{"formula": "beta-SiC", "case": "Liᵢ defect, charge state +1, free-carrier scattering neglected, defect concentration 1 × 10²⁰ cm⁻³", "xc": "HSE06 (partly with r2SCAN force constants) + T-matrix and Boltzmann transport", "remark": "the same calculation in r2SCAN missed its lab check on dopants that give free carriers; the defect's scattering is probably a little low; may not be converged in the phonon mesh", "300 K lattice thermal conductivity with phonon MFPs boundary-limited to 20 nm [W/m·K]": 34.9, "300 K lattice thermal conductivity with phonon MFPs boundary-limited to 100 nm [W/m·K]": 94.8, "300 K lattice thermal conductivity with phonon MFPs boundary-limited to 1000 nm [W/m·K]": 218}